{"compound": "amorphous indium gallium zinc oxide with an atomic ratio of In:Ga:Zn = 10:1:1", "system": "O atom (bonded to 4 In; 3.77 Å from the defect) at an O vacancy with one H 2.5 Å away (charge -1; as H on metal; the missing O was bonded to 2 In and 1 Ga; the metals nearest to the vacant site are In at 1.4 Å, Ga at 1.6 Å, In at 2.2 Å, In at 3.2 Å and In at 3.5 Å)", "method": "r²SCAN", "remark": "not checked against measurements; a learned potential made the glass; metals trap two of the electrons, and in HSE06 such forms are almost never as stable as charge +1; without the cell's charged background, about 0.2 eV higher per unit of positive charge; with the core hole its sign may differ", "O 1s binding energy shift without final-state effects, relative to the O average in the defect-free film [eV]": 0.06, "defect-induced initial-state shift in the O 1s binding energy of the same atom [eV]": 0.07}
{"compound": "amorphous indium gallium zinc oxide with an atomic ratio of In:Ga:Zn = 1:1:2", "system": "O atom (bonded to 2 Ga and 1 Zn; 3.61 Å from the defect) at an O vacancy (charge +2; the missing O was bonded to 1 In and 2 Ga; nearest metals Ga at 1.8 Å, In at 2.4 Å, Ga at 2.7 Å, Ga at 3.2 Å and In at 3.6 Å)", "method": "r²SCAN", "remark": "not checked against measurements; a learned potential made the glass; without the cell's charged background, about 0.2 eV higher per unit of positive charge; with the core hole its sign may differ", "O 1s binding energy shift without final-state effects, relative to the O average in the defect-free film [eV]": 0.12, "defect-induced initial-state shift in the O 1s binding energy of the same atom [eV]": 0.08}